Simulation summary

transition-state theory on rev-vdW-DF2//r²SCAN+rVV10 run on otherwise H-passivated Si(001)-2×1 surface, reaction Si3H8(g) → SiH(SiH3)2* + H* (dissociative adsorption) at the two atoms of one dimer (bare Si and bare Si), 2.36 nm² surface cell (remark: r2SCAN+rVV10 missed its lab check on barriers) finished: log10 of the gas-surface reaction rate in s⁻¹ per free site at a reactant gas pressure of 1 Torr and 400 °C = 2.6, log10 of the gas-surface reaction rate in s⁻¹ per free site at a reactant gas pressure of 1 Torr and 600 °C = 2.2, log10 of the gas-surface reaction rate in s⁻¹ per free site at a reactant gas pressure of 1 Torr and 800 °C = 2.0, log10 of the gas-surface reaction rate in s⁻¹ per free site at a reactant gas pressure of 1 Torr and 1000 °C = 1.9, log k (base 10, s⁻¹) referenced to the adsorbed state, T = 400 °C = 11.2, log k (base 10, s⁻¹) referenced to the adsorbed state, T = 600 °C = 11.7